CsTe2O6 (space group Fd-3m), neutral Cs interstitial, 36-atom cell
functional: DFT-r2SCAN
density of electronic states g(E) within roughly 0.4 eV on either side of the Fermi level: 0.095 states/eV per atom

silver copper tin selenide Ag2CuSnSe4 (space group I-4), point defect Au_Cu, 1/4 substitution
functional: r2SCAN+rVV10
remark: doubtful: it includes the strain energy of another functional's geometry
substitutional energy: 0.84 eV

(110)-oriented Pd$_8$Si$_2$S surface (space group C2/m), thickness t = 11.5 Å
functional: DFT-r2SCAN
mean nearest-neighbour distance: 2.370 angstrom
film thickness t from the outermost nuclear positions: 10.91 angstrom
shortest interatomic distance: 2.281 angstrom

In3SbS6 (space group P21/m), (010) surface, 5.8 Å film
functional: rMS-RPBEl
remark: doubtful: it includes the strain energy of another functional's geometry
surface formation energy: 0.43 J/m2

Ga$_2$Te$_3$Se$_2$ (space group C2/m)
functional: SCAN+rVV10
cell volume per atom: 29.1 Å³ per atom

(001)-oriented Hf$_2$CoNi$_6$ surface (space group C2/m), thickness t = 11.9 Å
functional: DFT-r2SCAN
mean nearest-neighbour distance: 2.444 angstrom
film thickness t from the outermost nuclear positions: 10.05 angstrom
shortest interatomic distance: 2.322 angstrom

Cd$_6$SnO$_8$ (space group Fm$\bar{3}$m)
functional: DFT-HSE06
enthalpy of formation: -1.20 eV/atom

(100)-oriented V$_7$Ge surface (space group I4/mmm), thickness t = 10.5 Å
functional: DFT-PBEsol
density of electronic states g(E) within roughly 0.2 eV on either side of the Fermi level: 1.350 states/eV per atom

HfSn2Se6 (space group R-3), sheet, 2 layers
functional: rVV10
cleaving energy: 0.38 J/m2

AuCuSi$_2$ (space group P2/m), neutral Si-on-Au antisite defect, 32-atom supercell
functional: DFT-PBEsol
remark: doubtful: the result may have an error that comes from the set-up or the analysis
mean outward relaxation of the nearest neighbours around the defect: -0.018 angstrom

CoAuCu4Sn6 (space group P-3m1)
functional: DFT-PBEsol
cell volume per atom: 18.5 Å³ per atom

(010)-oriented MgIn$_3$Sn$_2$ surface (space group Cmmm), thickness t = 7.1 Å
functional: DFT-HSE06
theoretical band gap: 0.00 eV

(010)-oriented double perovskite Ca$_2$CoTeO$_6$ surface, thickness t = 8.4 Å
functional: DFT-HSE06
largest on-site spin moment: 2.889 μ_B

ordered AlAs$_{0.75}$Sb$_{0.25}$ (space group Cm), Cd dopant on an Al site (site 3 of 6), site fraction 1/24
functional: vdW-DF2
remark: doubtful: it includes the strain energy of another functional's geometry
substitutional energy: 1.34 eV

trirutile ZnTa$_2$O$_6$, Re dopant on a Ta site, site fraction 1/8
functional: DD-RSH-CAM
theoretical highest occupied to lowest unoccupied eigenvalue gap: 2.457 eV
net spin magnetization integrated over the cell: 2 μ_B
largest on-site spin moment: 1.182 μ_B

B-type Sc$_2$O$_3$, Y dopant on a Sc site (site 2 of 3), site fraction 1/18
functional: DFT-HSE06
theoretical max. energy gap near E$_F$: 5.274 eV
theoretical highest occupied to lowest unoccupied eigenvalue gap: 5.274 eV
measured: undoped Sc2O3 (cubic, Ia-3): band gap = 6.0 eV

(110)-oriented half-Heusler TmNiSb surface, thickness t = 6.6 Å
functional: DFT-PBEsol
surface formation energy: 1.24 J/m2

(11$\bar{2}$0)-oriented Cd$_3$HgS$_2$Te$_2$ surface (space group P3m1), thickness t = 8.7 Å
functional: DFT-HSE06
surface formation energy: 0.15 J/m2

PbGe$_2$Br$_6$ (space group R$\bar{3}$m), neutral Ge-site vacancy, 36-atom supercell
functional: rVV10
remark: doubtful: the moment doesn't fit the electron count, so bands are partly filled on this k-mesh
net spin magnetization integrated over the cell: 1.556 μ_B
largest on-site spin moment: 0.142 μ_B

ScTaRuIr (space group F$\bar{4}$3m)
functional: DFT-r2SCAN
density of electronic states g(E) within roughly 0.4 eV on either side of the Fermi level: 0.796 states/eV per atom

(110)-oriented CaY$_4$Rh$_5$ surface (space group P4/mmm), thickness t = 4.8 Å
functional: DFT-r2SCAN
workfunction: 3.30 eV

CdHg$_4$Zn$_3$Te$_8$ (space group Cmm2), neutral Zn-on-Hg antisite defect (site 1 of 3), 32-atom supercell
functional: DFT-HSE06
theoretical max. energy gap near E$_F$: 0.890 eV
theoretical highest occupied to lowest unoccupied eigenvalue gap: 0.890 eV

cubic perovskite LaAlO$_3$
functional: DFT-PBEsol
remark: doubtful
harmonic mean of the directional hole effective masses: 0.891 m0

hematite (Fe$_2$O$_3$), (11$\bar{2}$0) surface plane, thickness t = 7.0 Å
functional: DFT-PBEsol
remark: doubtful: the cells may be in different spin or electronic states, so their differences needn't come from the stated change
surface formation energy: 1.36 J/m2
measured: Fe2O3 (haematite, R-3c): mean surface energy = 1.357 J/m² (surface free energy in vacuo)